| Crystal | Symmetry | System | Theory | Remark | Result |
|---|---|---|---|---|---|
| tetragonal KNbO<sub>3</sub>(001) film (space group P4mm) between two short-circuited IrO<sub>2</sub>-terminated SrIrO<sub>3</sub>(001) electrodes | - | KO-terminated film of 17 cation planes, cubic perovskite SrIrO<sub>3</sub> electrodes coherently strained to the film, sharp interfaces, monodomain | HSE06 band edges on the r²SCAN+rVV10 line-up | this method missed its lab check; sensitive to spin | electron barrier (interface that the polarization points away from) 1.53 eV; electron barrier (interface that the polarization points toward) 0.64 eV; hole barrier (interface that the polarization points away from) 1.37 eV; hole barrier (interface that the polarization points toward) 2.26 eV |
| bare Cu(111) surface | - | reaction RuO4 → RuO3* + O* at a full inhibitor layer of (dimethylamino)dimethyl(octyl)silane (bound by SiMe2(nOct)(NMe2) → SiC12H28N* + ½ H2; 1.3 per nm²), less one molecule per cell,, 1.48 nm² supercell | optB88-vdW//r²SCAN+rVV10 | not checked against measurements | transition-state energy (relative to the separated reactants) -2.27 eV; activation barrier (from the adsorbed state) 0.79 eV; shift of the transition-state energy by the inhibitor (inhibited less uninhibited surface, each at its best site) -0.37 eV; reaction energy (from the separated reactants to the adsorbed products) -2.63 eV |
| SiMe3Cl adsorbed on bare monoclinic HfO2(-111) | - | coverage 0.76 per nm², reacted: split into SiC3H9 (on O) and Cl (on Hf), 1 Si-Cl bond opened | ωB97M-V//r²SCAN+rVV10 | not checked against measurements; other products may be lower | reactive adsorption energy from the gas (negative if exothermic) -2.69 eV |
| tungsten silicide WSi<sub>2</sub> | I4/mmm | C11b phase, tensile loading in the [100] direction with the other stresses relaxed, hydrostatic pressure fixed at 8 GPa, stress and strain measured from the hydrostatically loaded state | r²SCAN | past the first instability in r2SCAN | true tensile stress (at 15% tensile strain) 44.1 GPa; true tensile stress (at 16.2% tensile strain) 43.9 GPa; true tensile stress (at 17.5% tensile strain) 40.6 GPa |
| process RhBr<sub>3</sub>(g) + e⁻ → RhBr<sub>2</sub>(g) + Br⁺(g) + 2e⁻ | - | - | B2GP-PLYP-D3(BJ)//ωB97X-D3(BJ) | not checked against measurements; a ground state's spin is unsure | thermochemical threshold energy at 0 K 13.82 eV |
| dried amorphous SiO<sub>2</sub> surface exposing strained Si sites (free OH density 1.4 nm⁻²) | - | reaction O-H* + Ge2H6 → O-GeH3* + GeH4, surface cell area 1.45 nm², p = 10 Pa | transition-state theory on rev-vdW-DF2//r²SCAN+rVV10 | this method missed its lab check on sticking probabilities; one patch of a glass that a learned potential made; the slab has a lower form; with estimated vibrations | log10 of the rate constant of the reaction from the adsorbed state in s⁻¹ (250 °C) -8.4 |
| N_O in amorphous In-Ga-Zn-O (In:Ga:Zn = 2:1:3) | - | O site, originally CN = 3 with r(O–Zn) = 1.85, 2.10 Å and r(O–In) = 2.15 Å | HSE | a learned potential made the glass; not checked against measurements, and a related check on crystals missed; one site in one model | transition level above valence band (+1/-1) 1.52 eV |
| InGaZnO<sub>4</sub> quenched into the amorphous state at 270 K ps⁻¹ | - | Zn atom (with a share of the trapped electrons; neighbours O at 1.99, 2.12 and 2.15 Å; nearest metal Zn at 2.50 Å; 1.81 Å from the defect) at an O vacancy holding one H (charge -1; as H on metal; the missing O was bonded to 1 In, 1 Ga and 2 Zn; nearest metals Zn at 1.7 Å, Zn at 1.8 Å, Ga at 1.8 Å, In at 2.6 Å and Zn at 3.3 Å) | LAK ΔSCF on r²SCAN geometries | not checked against measurements; a learned potential made the glass; it may ionize in a larger cell; metals trap two of the electrons, and in HSE06 such forms are almost never as stable as charge +1; without the cell's charged background, about 0.2 eV higher per unit of positive charge | core-level Zn 2p binding-energy shift (relative to its element's mean in the defect-free film) -0.10 eV |
| ordered Hf<sub>0.5</sub>Zr<sub>0.5</sub>O<sub>2</sub> | Pc | manganese atom occupying a hafnium lattice site, M<sub>tot</sub> = 2 μ_B at q = +1, M<sub>tot</sub> = 3 μ_B at q = 0 | DD-r²SCAN | the spin is unsure; may be a broken-symmetry spin state; the host also self-traps holes; from an extrapolated curve; such barriers missed their lab check, and real ones can be far lower | classical capture barrier from the configuration-coordinate curves (hole capture at charge 0) 0.00 eV |
| Al occupying Ni sites at the coincidence-lattice interface of NiAl(110) against Si-terminated SiC(111) of the 3C polytype | - | 10:14 surface-cell coincidence at 10.9° rotation, SiC strained by 1.4% and -0.6%, one antisite atom per 1.16 nm² | r²SCAN | this method missed its lab check; an idealized interface, with no sites tried inside the SiC; a lower, rearranged form isn't counted; a lower, rearranged form on a fracture surface isn't counted; includes a transfer of charge that parted faces wouldn't have | Rice-Wang change in the work of separation per antisite atom (negative if embrittling) (antisite atom on the SiC fracture surface) -0.31 eV; change in the work of separation per area (antisite atom on the SiC fracture surface) -0.04 J/m² |
| surface reaction Ti(CH<sub>3</sub>)Br<sub>3</sub>_ads → TiBr<sub>3</sub>_ads + CH<sub>3</sub>_ads on Al<sub>3</sub>Ti(110), Al termination | - | - | harmonic transition-state theory on optB88-vdW//rev-vdW-DF2 | the same calculation in rev-vdW-DF2 missed its lab check on barriers; a stray imaginary mode, so a lower structure may lie near; no saddle was found on the path | log10 of the forward rate constant in s⁻¹ (200 °C) 9.3; log10 of the forward rate constant in s⁻¹ (300 °C) 10.4; log10 of the forward rate constant in s⁻¹ (400 °C) 11.1 |
| gas-phase reaction CH3CHCO → CH2CHCO + H | - | - | a collision-limit estimate on CCSD(T)//PBE0-D3(BJ) with Lindemann falloff | not checked against measurements | log10 of an upper bound on the rate constant in s⁻¹ (300 °C, in 100 Pa of N2) -17.7 |